{"formula": "ferroelectric lithium metaniobate", "case": "magnesium dopant on a lithium site (Mg_Li)", "xc": "DD-RSH-CAM", "remark": "a further charge may be stable; this method missed its lab check", "highest stable defect charge state [e]": 1, "q_min (lowest stable charge state) [e]": 0.00}
{"formula": "wurtzite AlN", "sg": "P63mc", "case": "interstitial Cr", "xc": "HSE06", "remark": "a lower state may be missing; this method missed its lab check", "highest stable defect charge state [e]": 3, "q_min (lowest stable charge state) [e]": 0.00}